DFT results

| Crystal | Symmetry | System | Theory | Remark | Result |
|---|---|---|---|---|---|
| LaYbS3 | #63 | - | HISS | - | near-Fermi-level density of states (DOS, window half-width ≈ 0.4 eV) 0.518 states/eV per atom |
| K2CdPbO4 | #10 | neutral K vacancy defect (site 1 of 2), 32-atom cell, from the pure elements | MS-B86bl | doubtful: it includes the strain energy of another functional's geometry | energy of formation 2.73 eV |
| PbBi2Te3Se | Pm | - | GFN1-xTB (tight binding) | - | volume 29.1 Å³/atom |
| In4GaBAs6 | #1 | - | HSE06 | - | theoretical largest E_g near the Fermi energy 0.329 eV; theoretical energy gap between occupied and unoccupied states 0.329 eV |